{"formula": "non-crystalline GeSe", "case": "reaction Ge-Ge + H2S → Ge-SH + H-Ge of one molecule with one Ge-Ge bond, at one 2.6 Å bond picked as typical, with the attacked Ge bonded to 3 Se and 1 Ge, and the leaving Ge to 2 Se and 1 Ge at angles of 94° and 103° to the bond, at the transition state", "xc": "r2SCAN+rVV10", "remark": "a learned potential made the glass; the attacked bond doesn't fully break", "Bader atomic charge Q of the attacked germanium centre [e]": 0.78, "atoms-in-molecules (AIM) net charge of the leaving germanium [e]": 0.62, "Bader charge on the S atom of the molecule [e]": -0.28, "AIM charge on the hydrogen atom being transferred [e]": -0.07}